Computed values

[PET-OMAD-S (machine-learned potential)] SrLuCuSe₂S (Cmc2₁): volume = 22 Å³/atom
[TASK] Cd₆ZnS₇ (R3m): computed band gap = 2.7 eV
[DFT (PBEsol)] SrCaMo₂O₈ (I4̄): electron effective mass = 2.65 m_e
[DFT-LDA] VFeO3 (R3c) (remark: doubtful: it includes the strain energy of another functional's geometry): energy of mixing from Fe2O3 and V2O3 in the R-3c structure = 39.85 meV/atom